DFT results

HSE12s predicts that a (10-10) slab of NaRhS2 (P-3m1) (9.3 Å film) has an ionisation energy of 5.7 eV.

PET-OMAD-S (machine-learned potential) predicts that In8Se (I4/mmm) (remark: without LO-TO splitting) has a highest optical phonon frequency at Γ of 103 1/cm.

DFT (PBEsol) predicts that a (11-20) slab of CFFrO3Pb (P-6m2) (8.1 Å film) (remark: doubtful: the cell isn't fully relaxed) has a surface energy σ of 0.2 J/m^2.

DFT (PBEsol) predicts that CsClF6 (R-3m) has an isotropic shear modulus μ (Hill approximation) of 3.36 GPa, an aggregate Young's modulus Y (VRH) of 9.11 GPa, a C11 of 18.97 GPa, a C12 of 7.45 GPa and a C13 of 7.05 GPa.

DFT-LDA predicts that a neutral scandium-on-molybdenum antisite (Sc_Mo) in CaMoO6Sc2 (R3) (40-atom cell) has a net spin magnetic moment per cell of 5 Bohr magnetons and a largest local magnetic moment (spin contribution) of 1.190 Bohr magnetons.

PET-OMat-S (machine-learned potential) gives barium at the lanthanum position (Ba_La) in FeLa2Ru3 (R-3m) (1 in 8) an energy of substitution of 2.2 eV.

DFT (PBEsol) predicts that SrLaTeSe (R3m) has a volume per atom of 31 Å³ per atom.

HSE06 hybrid DFT gives a slab model of the (001) surface of Co2Sc3Zr2 (about 15 Å thick (on the ordered crystal's own axes), with Y for the outermost Sc) an electron work function of 2.5 eV.

r2SCAN meta-GGA gives CoCu2Al (C2/m) a volume per atom of 12 Å³ per atom.

DFT (PBEsol) predicts that CeCr4Mn3O12 (Im-3) (remark: not the ground state; doubtful: the average over energy may be far from the value at the Fermi level itself, and can even change the other way) has a density of states N(E) averaged over approximately E_F ± 0.4 eV of 0.589 states/eV per atom.

HISS gives a (100) slab of Ca2HfO4 (Pbam) (14.2 Å film) a calculated bandgap energy of 4.2 eV.

HSE06 hybrid DFT gives BaCdS2 (Pnma) (remark: doubtful: this method may have relaxed the cell to another structure than the given one) a calculated largest energy gap near the Fermi level of 2.810 eV and a calculated energy gap between occupied and unoccupied states of 2.810 eV.

r2SCAN+rVV10 predicts that a (100) slab of Cu2FePt (I-4m2) (3.7 Å film) has an electron work function of 4.7 eV.

PBEsol+DMFT predicts that V substituting for Sn in ZnSnSb2 (I-42d) (10% V) has a max. long-lived d moment (PM state) of 3.125 Bohr magnetons and a maximum instantaneous local moment of a d shell of 3.405 Bohr magnetons.

r2SCAN meta-GGA predicts that a (100) slab of CPZr3 (Cmcm) (5.2 Å film) has a calculated bandgap energy of 0.0 eV.

HSE06 hybrid DFT predicts that Pb substituting for Ge in Ag2GeSeTe2 (Cm) (1 in 6) has a calculated largest energy gap near the Fermi level of 0.443 eV and a calculated energy gap between occupied and unoccupied states of 0.443 eV.

rVV10 predicts that a neutral hafnium vacancy (V_Hf) in AlFeHfPt (F-43m) (32-atom cell) has a density of states N(E) averaged over approximately E_F ± 0.4 eV of 0.547 states/eV per atom, a spin polarization near the Fermi level of 6.20 %, a net spin magnetic moment per cell of 12.08 Bohr magnetons and a largest local magnetic moment (spin contribution) of 2.298 Bohr magnetons.

DFT (PBEsol) predicts that phosphorus at the zinc position (P_Zn) in kesterite-type CZGeS (1 in 5) has a net spin magnetic moment per cell of 1 Bohr magnetons and a largest local magnetic moment (spin contribution) of 0.231 Bohr magnetons.

DFT (PBEsol) predicts that Mo3Nb4W2 (P-3m1) has a volume per atom of 16 Å³ per atom.

HSE06 hybrid DFT predicts that a slab model of the (100) surface of CaCu4Mg2 (about 8 Å thick (on the ordered crystal's own axes), with Au for the outermost Cu) has an electron work function of 4.1 eV.

r2SCAN meta-GGA gives LaY2Sc3O9 (Cm) a volume per atom of 13 Å³ per atom.

MACE-MPA-0 (machine-learned potential) gives caesium tellurate (Cs2TeO4) (I4/mmm) a volume per atom of 20 Å³ per atom.

DFT (PBEsol) gives a neutral gallium vacancy (V_Ga) (4-fold site) in digallium tetraiodide (GaI2) (C2) (48-atom cell) a net spin magnetic moment per cell of 1 Bohr magnetons and a largest local magnetic moment (spin contribution) of 0.247 Bohr magnetons.

r2SCAN meta-GGA gives a neutral vanadium-on-tellurium antisite (next to 1 Ag and 2 V) in AgSrTe3V (P21/m) (24-atom cell) a mean outward displacement of first-shell atoms from the defect site of -0.383 Å and a largest host-atom relaxation distance of 1.433 Å.